DFT results

- gas-phase reaction Ga(dmamp)3 → Ga(dmamp)2 + dmamp, dmamp: 1-dimethylamino-2-methyl-2-propoxo: PBE0-D3(BJ) d(Ga-O) to the leaving ligand in the reactant 1.821 Å, d(Ga-N) to the leaving ligand in the reactant 4.373 Å, total Wiberg-Mayer bond order to the leaving ligand 0.71, relaxed force constant of the cleaved bond, before cleavage 276 N/m, Bader charge of the leaving ligand in the reactant -0.70 e, unrelaxed electronic dissociation energy 413 kJ/mol
- gas-phase reaction GaMe2(OiPr) → GaMe2 + OiPr: PBE0-D3(BJ) d(Ga-O) to the leaving ligand in the reactant 1.792 Å, total Wiberg-Mayer bond order to the leaving ligand 0.85, relaxed force constant of the cleaved bond, before cleavage 340 N/m, Bader charge of the leaving ligand in the reactant -0.67 e, unrelaxed electronic dissociation energy 408 kJ/mol
- gas-phase reaction Ga(OH) → Ga + OH: PBE0-D3(BJ) d(Ga-O) to the leaving ligand in the reactant 1.805 Å, total Wiberg-Mayer bond order to the leaving ligand 0.97, relaxed force constant of the cleaved bond, before cleavage 294 N/m, Bader charge of the leaving ligand in the reactant -0.70 e, unrelaxed electronic dissociation energy 452 kJ/mol
- the gas-phase reaction GaEt3(thf) → GaEt3 + THF, thf: tetrahydrofuran: PBE0-D3(BJ) d(Ga-O) to the leaving ligand in the reactant 2.177 Å, total Wiberg-Mayer bond order to the leaving ligand 0.30, relaxed force constant of the cleaved bond, before cleavage 50 N/m, Bader charge of the leaving ligand in the reactant 0.05 e, unrelaxed electronic dissociation energy 78 kJ/mol